We ran SevenNet-0 (machine-learned potential) on HfGeN2 (P4/mmm) and found that its bulk modulus is 230 GPa.